Calculated properties

compound	space group	case	functional	remark	surface energy [J/m2]	observed
CdSb2Sn	#160	(11-20) facet, 6.9-Å-thick slab	PET-OMat-S (machine-learned potential)	-	0.32	-
magnesium oxide	#225	(001) facet, 10.5-Å-thick slab	r2SCAN meta-GGA	-	1.10	surface energy 1.2 J/m² ((001) face, extrapolated to 0 K, cleavage or contact angle)
As4Mo5	#87	(110) facet, 20.3-Å-thick slab	DFT (PBEsol)	-	1.18	-
zinc-blende cadmium telluride	#216	(110) facet, 9.1-Å-thick slab	revPBE+D3	doubtful: it includes the strain energy of another functional's geometry	0.40	-
gupeiite (triiron silicide)	-	(110) facet, 5.9-Å-thick slab	DFT-LDA	doubtful: it includes the strain energy of another functional's geometry	2.87	-
AlCo2Fe	#123	(110) facet, 8.1-Å-thick slab	DFT (PBE)	-	2.16	-
AuCoMoTi	#99	(110) facet, 4.5-Å-thick slab	SevenNet-l3i5 (machine-learned potential)	-	1.65	-
Ag2BiInLi4	#160	(11-20) facet, 11.6-Å-thick slab	MACE-MPA-0 (machine-learned potential)	-	0.53	-
Al4In	#139	(110) facet, 8.5-Å-thick slab	DFT (PBE)	-	0.65	-
O5PTa	#129	(100) facet, 12.9-Å-thick slab	DFT (PBEsol)	-	1.32	-
AlInMgO4	#160	(11-20) facet, 8.2-Å-thick slab	DFT (PBEsol)	-	1.31	-
TiNbO4	Cmmm	(100) surface, 6.6 Å film	DFT-LDA	doubtful: it includes the strain energy of another functional's geometry	0.94	-
orthorhombic ZnGeN2	Pna21	(100) surface, 13.8 Å film	DFT (PBEsol)	doubtful: it includes the strain energy of another functional's geometry	1.69	-
AgF6PdRb2	#139	(100) facet, 9.2-Å-thick slab	PET-MAD-S 1.6 (machine-learned potential)	-	0.46	-
CN2Ti2Zr	#107	(110) facet, 6.5-Å-thick slab	DFT-LDA	doubtful: it includes the strain energy of another functional's geometry	1.82	-
niobium phosphide	#109	(110) facet, 8.2-Å-thick slab	DFT (PBEsol)	-	2.49	-